NbW3VC5 (P3m1) by HISS → N(E) within ~0.2 eV of EF 0.357 states/eV per atom
BaPt2As (I-42d), at 1 GPa by BEEF-vdW (remark: doubtful) → N(E) within ~0.2 eV of EF 0.306 states/eV per atom
NbZr3C4 (Pmmm), on the lattice of NbTi3C4 by HISS → N(E) within ~0.2 eV of EF 0.147 states/eV per atom
L12 Ni3Pd by HSE06 → N(E) within ~0.2 eV of EF 0.289 states/eV per atom, spin polarization P close to the Fermi level -36.60 %, largest on-site spin moment 0.973 μB
Si4GeC3 (P-43m) by HSE06 → N(E) within ~0.2 eV of EF 0.057 states/eV per atom
PtV2Si2 (P4/mbm), on the lattice of PtNi2Si2 by PBEsol → N(E) within ~0.2 eV of EF 0.844 states/eV per atom
NiInSn (Ima2), on the lattice of AgInSn by r2SCAN+rVV10 → N(E) within ~0.2 eV of EF 0.664 states/eV per atom
TaTi3C2N2 (I4/mmm) by HISS → N(E) within ~0.2 eV of EF 0.265 states/eV per atom
NaCl-type scandium monosulphide, +3.6% uniaxial strain along [110], other dimensions held by TPSS → N(E) within ~0.2 eV of EF 0.540 states/eV per atom, mean magnitude of the group velocity on the Fermi surface 7.023 10⁵ m/s
Ti2MoAl (Fm-3m) by v2-sregTM → N(E) within ~0.2 eV of EF 0.694 states/eV per atom, mean magnitude of the group velocity on the Fermi surface 3.182 10⁵ m/s
B2 TiCo by HSE06 → N(E) within ~0.2 eV of EF 0.300 states/eV per atom, spin polarization P close to the Fermi level 62.13 %, largest on-site spin moment 1.679 μB
ordered Nb2In0.5Al0.5C (P-6m2) by PBEsol → N(E) within ~0.2 eV of EF 0.434 states/eV per atom, modulus of rigidity (Hill average) 114.3 GPa, Hill-averaged Young's modulus 282.9 GPa, elastic stiffness constant C11 323.1 GPa, elastic stiffness constant C12 88.45 GPa, elastic stiffness constant C13 123.9 GPa
MgAuCu2 (I4/mmm) by SG4 → N(E) within ~0.2 eV of EF 0.298 states/eV per atom, mean magnitude of the group velocity on the Fermi surface 10.84 10⁵ m/s
Au3Ag2In (P-6m2) by WC → N(E) within ~0.2 eV of EF 0.281 states/eV per atom
ordered Sn0.125Ge0.875 (I-42m) by r2SCAN+rVV10+SOC → N(E) within ~0.2 eV of EF 0.010 states/eV per atom
BaCa2Al (P4/mmm) by r2SCAN+SOC → N(E) within ~0.2 eV of EF 1.049 states/eV per atom, mean magnitude of the group velocity on the Fermi surface 3.458 10⁵ m/s